First-principles data

monoclinic Cu3Co4Ru [#8]; PET-OMat-S (machine-learned potential); lowest optical phonon frequency at Γ (imaginary shown as negative): 80.66 cm⁻¹